Simulation summary

B2NP [I-42d], +0.5% biaxial strain in the (110) plane by PBEsol -> νH 0.141, longitudinal acoustic velocity (polycrystalline average) 12.83 km s⁻¹, transverse acoustic velocity vT in polycrystalline form 8.292 km s⁻¹, Debye temperature derived from elastic moduli 1324 K